{"compound": "Sr2ZrSnO6", "space_group": "Pmm2", "system": "on the lattice of Ca2ZrSnO6", "method": "HSE06@PBE", "calculated electronic band gap [eV]": 4.54}
{"compound": "tetragonal GaIn4Sb5", "space_group": "I-4m2", "method": "DFT-LDA", "calculated electronic band gap [eV]": 0.00, "experiment": "Ga0.2In0.8Sb (alloy, F-43m): band gap = 0.23 eV (polycrystal, 300 K, electrical and optical)"}
{"compound": "cubic Cs2I6Pd", "space_group": "Fm-3m", "method": "HSEsol", "calculated electronic band gap [eV]": 0.45}
{"compound": "trigonal Cd2S3SeZn2", "space_group": "P3m1", "system": "-3% biaxial strain in the (0001) plane", "method": "DFT-LDA", "calculated electronic band gap [eV]": 0.80}
{"compound": "Bi2RuFeO6", "space_group": "P4/mmm", "method": "LDA+U", "calculated electronic band gap [eV]": 0.00}
{"compound": "orthorhombic Cd2MgS4Zn", "space_group": "Pmmm", "system": "at 9 GPa", "method": "HSE06 hybrid DFT", "calculated electronic band gap [eV]": 1.22}
{"compound": "Ge2S5Sc2", "system": "two-dimensional structure", "method": "HSE06 hybrid DFT", "calculated electronic band gap [eV]": 1.45}
{"compound": "trigonal Hg5MgSe3Te3", "space_group": "P3m1", "method": "HSEsol", "calculated electronic band gap [eV]": 0.00}
{"compound": "IrPtSi2", "space_group": "P21/m", "system": "-1.5% biaxial strain in the (001) plane", "method": "revTPSS", "calculated electronic band gap [eV]": 0.00}
{"compound": "orthorhombic CoCu3", "space_group": "Cmmm", "system": "+1.5% biaxial strain in the (001) plane", "method": "DFT (PBEsol)", "calculated electronic band gap [eV]": 0.00}
{"compound": "monoclinic BiHf2LiO6", "space_group": "C2/m", "system": "+0.8% biaxial strain in the (001) plane", "method": "SCAN", "calculated electronic band gap [eV]": 3.46}
{"compound": "VO2", "space_group": "Pnma", "method": "HSEsol", "calculated electronic band gap [eV]": 1.50, "experiment": "VO2 (monoclinic, P21/c): band gap = 0.7 eV (low-temperature semiconducting phase)"}
{"compound": "trigonal As2GaIn", "space_group": "P3m1", "system": "at 4 GPa", "method": "DFT (PBE)", "calculated electronic band gap [eV]": 0.00, "experiment": "Ga0.5In0.5As (alloy, F-43m): band gap = 0.72 eV (polycrystal, 300 K, direct, n = 5e16 to 2.5e18 cm-3, photoconductivity)"}
{"compound": "tetragonal Hg3S2SnTe2", "space_group": "P4/mmm", "method": "DFT (PBEsol)", "calculated electronic band gap [eV]": 0.00}
{"compound": "monoclinic Co2FePt", "space_group": "P2/m", "method": "DFT-LDA", "calculated electronic band gap [eV]": 0.00}
{"compound": "WTi3O8", "space_group": "Cm", "method": "r2SCAN meta-GGA", "calculated electronic band gap [eV]": 0.00}
{"compound": "InScO3", "space_group": "C2/m", "system": "+1% biaxial strain in the (010) plane", "method": "DFT (PBE)", "calculated electronic band gap [eV]": 2.64}
{"compound": "Mn5NiO8", "space_group": "R-3m", "method": "DFT (PBEsol)", "remark": "not the ground state", "calculated electronic band gap [eV]": 0.00}
{"compound": "tetragonal MgO2Sn", "space_group": "P4/nmm", "method": "PBE+D3(BJ)", "calculated electronic band gap [eV]": 1.50}
{"compound": "monoclinic magnesium hafnate", "space_group": "Cm", "system": "on the lattice of CdHfO3", "method": "r2SCAN meta-GGA", "calculated electronic band gap [eV]": 4.08}
{"compound": "hexagonal AlN2Sc", "space_group": "P-6m2", "system": "+1.5% shear strain between [1-100] and [0001]", "method": "B3LYP", "calculated electronic band gap [eV]": 3.52}
{"compound": "K2S", "space_group": "Fm-3m", "method": "GW (G0W0@PBE)", "calculated electronic band gap [eV]": 4.00}
{"compound": "orthorhombic Cd2S2SeZn", "space_group": "Imm2", "system": "-1.2% uniaxial strain along [010]", "method": "HSE06@PBE", "calculated electronic band gap [eV]": 2.10}
{"compound": "2H-GeSi", "method": "PW91", "calculated electronic band gap [eV]": 0.55, "experiment": "Si0.5Ge0.5 (alloy, amorphous): optical gap = 1.43 eV (film, hydrogenated a-Si,Ge:H, about 50 at.% Ge, magnetron sputtered, Tauc plot)"}